First-principles data

With GGA-PBEsol, we obtain for NaClF (space group I4/mmm) a volumetric mass density of 2.523 g/cm3, an average distance from each atom to its closest neighbor of 2.211 Å, a unit-cell edge length a of 3.361 Å, a unit-cell parameter c of 18.05 Å and an average distance from the Na site to its 5 nearest neighbors of 2.364 Å.

With GGA-PBEsol, we obtain for tetragonal NbRu2Ni (space group P4/mmm, no. 123) a DOS within ~0.2 eV of EF of 0.824 states/eV per atom and an average Fermi velocity of 4.308 10⁵ m/s.

Calculations on B2PN (space group Pm) with PET-OMAD-S (machine-learned potential) (remark: doubtful: it includes the strain energy of another functional's geometry) yield an enthalpy of formation of -0.3 eV atom⁻¹.

With GGA-PBEsol, we obtain for rhombohedral ZnNiO2 (space group R3m, no. 160) (spins 90° spiral) an average distance from each atom to its closest neighbor of 1.939 Å.